Computed values

1. CuOs2O6 in P4_2/mnm: r2SCAN+U B_0 221 GPa